* ZrTaAu₈ [P4/m]: MACE-MPA-0 (machine-learned potential) bulk modulus 156 GPa
* PtAgRu₆ [P2/m]: PBEsol bulk modulus 288 GPa
* Ti₅In₃ [Cmmm]: PET-OMAD-S (machine-learned potential) bulk modulus 102 GPa
* Cr3Al2B2 [Cmmm]: PET-OMat-S (machine-learned potential) (remark: not the ground state) bulk modulus 186 GPa
* Ti₂Ni₄CdGa [P4/mmm]: PET-OMat-S (machine-learned potential) bulk modulus 142 GPa
* MnNi₅Cu₆ [Immm]: SevenNet-0 (machine-learned potential) bulk modulus 148 GPa
* LiCuBi₂O₂S₂ [P4̄m2]: rev-vdW-DF2 bulk modulus 82 GPa
* TiMo2Al2 [P4/mbm]: HSE06 bulk modulus 184 GPa
* Y₂NiPtGa₄Al₈ [I4/mmm]: SevenNet-l3i5 (machine-learned potential) bulk modulus 98 GPa
* SnBrI [Pnma]: vdW-DF2 bulk modulus 10 GPa
* CsRbMgH₄ [Cmcm]: PBEsol bulk modulus 19 GPa
* AlSe2 [P-1]: HSE06+D3 bulk modulus 16 GPa
* Nb₈Tl [I4/mmm]: r2SCAN bulk modulus 164 GPa
* TaRhCu4 [F-43m]: optB88-vdW bulk modulus 207 GPa
* Pd₅Cu [P6̄2m]: r2SCAN bulk modulus 178 GPa
* GaSeTe [P1]: r2SCAN bulk modulus 26 GPa
* NiHgC6N6 [Fm-3m]: HSE06 bulk modulus 47 GPa
* MgPd₅Cd₂ [I4/mmm]: r2SCAN bulk modulus 135 GPa
* NbCo₂Al [P4/mmm]: PET-OMat-S (machine-learned potential) bulk modulus 185 GPa
* BaSr₃Pd [I4mm]: HSE03 bulk modulus 14 GPa
* Hf₆CN₂ [P3̄1m]: SevenNet-0 (machine-learned potential) bulk modulus 176 GPa
* In2Si4O11 [P-1]: MACE-MPA-0+D3(BJ) (machine-learned potential) bulk modulus 75 GPa
* Pb₇SnTe₈ [Fm3̄m]: PBEsol bulk modulus 45 GPa
* Cd₃HgZn₃S₇ [R3m]: PET-OMat-S (machine-learned potential) bulk modulus 57 GPa
* TaWMoN3 [R3]: MACE-MPA-0 (machine-learned potential) bulk modulus 428 GPa
* Ru3Cu2Co2 [C2/m]: MACE-MPA-0 (machine-learned potential) bulk modulus 214 GPa
* gallium arsenide (GaAs) [P6₃/mmc], lattice fixed to that of AlAs: MACE-MPA-0 (machine-learned potential) bulk modulus 100 GPa; vs measured: unstrained GaAs (F-43m): bulk modulus 74.8 GPa (single crystal, 300 K, from single-crystal elastic constants)
* Fe₂GaSi [P4/mmm]: PBEsol bulk modulus 231 GPa
* ScTiP₂ [R3̄m]: PBEsol bulk modulus 125 GPa
* NaBiTi2O6 [C2/m]: HSE06 bulk modulus 76 GPa
* RhSn₂ [Fm3̄m]: PET-MAD-S 1.6 (machine-learned potential) bulk modulus 98 GPa
* HfGeN2O [I4mm]: SevenNet-0+D3(BJ) (machine-learned potential) bulk modulus 142 GPa